First-principles data

r²SCAN gives the (010) Ir1 Si3 Sr2 surface (Fmmm) (terminated by a half-occupied layer of Sr, with IrSi3 beneath) a surface relaxation Δz of the outer Sr atoms (relative to the slab center, outward positive) of -0.33 Å.
r2SCAN+rVV10 predicts that the (20-1) Bi1 S1 Te1 surface (C2/m) (S-terminated, with Te beneath) has a surface relaxation Δz of the outer S atoms (relative to the slab center, outward positive) of 0.12 Å.
r2SCAN+U gives the (01-12) surface of Cs2NaCrF6 (R-3m) (ending in Cs over F) a surface relaxation Δz of the outer Cs atoms (relative to the slab center, outward positive) of -0.24 Å.
r²SCAN gives the (100) Ruddlesden–Popper NaLaTiO4 surface (NaLaTiO4-terminated, with NaLaTiO4 beneath) a surface relaxation Δz of the outer Na atoms (relative to the slab center, outward positive) of -0.34 Å, a surface relaxation Δz of the outer La atoms (relative to the slab center, outward positive) of -0.19 Å and a surface relaxation Δz of the outer Ti atoms (relative to the slab center, outward positive) of -0.07 Å.
r2SCAN+rVV10 gives the (11-20) surface of KMo3Te3 (P63/m) (ending in Te over Te and Mo) a surface relaxation Δz of the outer Te atoms (relative to the slab center, outward positive) of -0.04 Å.
r²SCAN predicts that the (001) Ca1 In1 surface (I4/mmm) (terminated by a half-occupied layer of Ca, with Ca beneath) has a surface relaxation Δz of the outer Ca atoms (relative to the slab center, outward positive) of -0.27 Å.
r²SCAN gives the (100) Cu1 Sb2 Y1 surface (P4/nmm) (Cu1 Sb2 Y1-terminated, with Cu1 Sb2 Y1 beneath) a surface relaxation Δz of the outer Sb atoms (relative to the slab center, outward positive) of 0.27 Å, a surface relaxation Δz of the outer Y atoms (relative to the slab center, outward positive) of -0.30 Å and a surface relaxation Δz of the outer Cu atoms (relative to the slab center, outward positive) of -0.53 Å.
r²SCAN predicts that the (10-1) surface of Cs2H2SiP4O14 (P-1) (ending in H (out of HP) over O, Cs, O, P (out of HP) and O) has a surface relaxation Δz of the outer H atoms (relative to the slab center, outward positive) of -1.06 Å.